Simulation summary

DFT-r2SCAN predicts that Ta4AlSi (space group I422) has an electronic density of states near the Fermi level (within about 0.2 eV) of 0.574 states/eV per atom.
DFT-PBEsol predicts that Sb_{Bi} in BiSn₄La₃ (space group #140) (site fraction 1/4) has an electronic density of states near the Fermi level (within about 0.4 eV) of 0.587 states/eV per atom.
DFT-HSE06 predicts that Va_{Mg}× (site 2 of 2) in YMg₂Si₂ (space group #123) (30-site supercell, all Δμ = 0 relative to the elemental phases) (remark: doubtful: it includes the strain energy of another functional's geometry) has a defect formation enthalpy ΔH_f of 0.89 eV.
DFT-r2SCAN predicts that the (110) surface of TiRuFeGe (space group F-43m) (6.2 Å film) (remark: doubtful) has an average distance from each atom to its closest neighbor of 2.507 Å, a film thickness measured between the outermost atomic centers of 4.434 Å and a shortest interatomic distance of 2.475 Å.
DFT-HSE06 gives TlCaSbCl₆(11-20) surface (space group #149) (10.5 Å slab) an electron affinity (EA) of 3.28 eV.
HSE06+D3(BJ) gives Zn_{Si} in CdI2-type silicon disulfide (site fraction 1/9) a ΔE_sub of 3.04 eV.
DFT-PBEsol predicts that the (11-20) surface of CdZn3Se3Te (space group P3m1) (4.1 Å film) has an E_vac − E_VBM of 5.90 eV.
DFT-PBEsol predicts that an ultrathin sheet of platinum(IV) sulfide has an E_vac − E_VBM of 6.33 eV.
SOGGA11 predicts that Nb5Cu4Si4 (space group I4/m) has an electronic density of states near the Fermi level (within about 0.4 eV) of 0.351 states/eV per atom.
DFT-PBEsol gives Oᵢ× in RhAuO₂ (space group #194) (32-site supercell, all Δμ = 0 relative to the elemental phases) a defect formation enthalpy ΔH_f of 0.97 eV.
DFT-HSE06 gives NiCo₂Ru(11-20) surface (space group #187) (3.8 Å slab) (remark: doubtful: it includes the strain energy of another functional's geometry) an E_surf of 1.86 J/m2.
DFT-HSE06 predicts that CuZr₂Hf(1 1 0) surface (space group #123) (8.9 Å slab) has an electronic density of states near the Fermi level (within about 0.2 eV) of 0.941 states/eV per atom.